Computed values

formula  space group  theory  B0 [GPa]
AlBAs2  R3m, rhombohedral  PBEsol  91